First-principles data

## CrTiCN [#8], +1.2% biaxial strain in the (001) plane
SCAN results
density of states within about 0.4 eV of the Fermi level: 0.127 states/eV per atom
largest spin moment on one atom: 2.330 μB

## PbGe2Te3 [Immm]
MACE-MPA-0 (machine-learned potential) results
formation energy: -0.2 eV per atom

## In2Ga3N2As3 [Imm2], +0.5% uniaxial strain along [100]
GGA-PBE results
lattice constant a: 3.899 Å
lattice constant b: 3.882 Å
lattice constant c: 26.84 Å
density: 5.653 g/cm³
mean distance to the nearest neighbour: 2.322 Å
shortest distance from As to its first shell of neighbours: 2.439 Å

## RuAsSb [Pmn21]
GGA-PBE results
remark: doubtful: the gap is so narrow that the bands may be crossed or inverted
computed smallest direct gap: 0.463 eV

## MgSiAs2 [#33]
PET-MAD-S 1.6 (machine-learned potential) results
lowest optical phonon at the zone centre (negative if imaginary): 65.68 cm⁻¹

## MgHf2O5 [#63], on the lattice of MgTi2O5
r2SCAN meta-GGA results
remark: doubtful
hole mass (harmonic mean over directions): 1.324 m_e

## Fe2HgZn4 [P2/m]
GGA-PBE results
volume: 15 Å³ per atom

## InBiSb2 [#115]
GGA-PBEsol results
density: 6.028 g/cm³
mean distance to the nearest neighbour: 2.893 Å
lattice constant a: 4.763 Å
lattice constant c: 6.888 Å
mean distance from the Bi site to its 4 nearest neighbours: 3.039 Å